DFT results

In2Ga3Al3N8 [Pm], Pm ordering, 67% unlike pairs; r2SCAN; configurational energy relative to the ordered Pm structure containing 60% unlike pairs: -0.760 meV atom⁻¹
ZrSnS4, two-dimensional crystal; HSE06; ionisation energy: 7.2 eV
CdZn5S6 [P3m1], +3% biaxial (0001) strain at constant perpendicular cell length; PET-OMat-S (machine-learned potential); E_strain: 16.85 meV atom⁻¹; average in-plane stress (σxx + σyy)/2 (tensile > 0): 3.996 GPa
ordered MoTe1.5S0.5, two-dimensional crystal, biaxial strain ε∥ = +2.4%; r2SCAN (remark: without LO-TO splitting); highest phonon wavenumber at q = 0 (without LO–TO splitting): 365 cm⁻¹
EuCo8P5 [Pmmn]; PBE+U; maximum local spin moment: 6.680 Bohr magnetons
CdHgPCl [Pmm2], (010) biaxial strain, ε = -1.2%; PBEsol+D3 (remark: doubtful); hole effective mass (harmonic mean over directions): 0.471 m0
BiFe7O12 [Cm]; PBE+U; a: 10.66 Å; lattice constant b: 7.626 Å; lattice constant c: 7.544 Å; interaxial angle β in the conventional cell: 134.5 deg
Co3Pd2Ni2 [R3m]; PBE; net magnetization: 1.0 Bohr magnetons per atom